First-principles data

Zr₃Cr₂N₅ (C2/m)
functional: GGA-PBEsol
lowest optical phonon frequency at Γ (imaginary shown as negative): 123.9 cm-1

Pd₃Ni₂ (C2/c)
functional: GGA-PBEsol
lowest optical phonon frequency at Γ (imaginary shown as negative): 70.01 cm-1

RbTlAu₂I₄ (I222)
functional: PET-MAD-S 1.6 (machine-learned potential)
lowest optical phonon frequency at Γ (imaginary shown as negative): 22.29 cm-1

V3Mo2Cr4 (P-3m1)
functional: GGA-PBEsol
lowest optical phonon frequency at Γ (imaginary shown as negative): 159.3 cm-1